| crystal | symmetry | method | result |
|---|---|---|---|
| K3ClBr2 | P-3m1 | PBEsol+SOC | lowest q = 0 optical phonon frequency ν_opt (minus sign if imaginary) 56.50 1/cm |
| BaCaPdGa | R3m | PET-OMAD-S (machine-learned potential) | Voigt–Reuss–Hill shear modulus 6.29 GPa; Young's modulus (Voigt–Reuss–Hill average) 17.56 GPa; C11 54.22 GPa; C12 37.43 GPa; C13 18.69 GPa; C33 26.10 GPa |
| Na2TeO3 | P321 | r²SCAN | D_calc 3.984 g cm⁻³; ⟨d_NN⟩ 2.055 Å; a-axis length 5.736 Å; c-axis lattice parameter 6.482 Å; Na-site bond length averaged over the 6 nearest neighbours 2.536 Å |
| CaZnSi | C2/m | r2SCAN+SOC | formation energy -0.44 eV atom⁻¹ |